First-principles data

According to DFT (PBE), D022 HfGa3 (I4/mmm) has a density of 9.30 g cm⁻³, an E_compound − E_competing phases of -42 meV atom⁻¹, a cohesive energy (E_coh) of 3.95 eV/atom and a D(E_F) of 0.27 per eV per atom.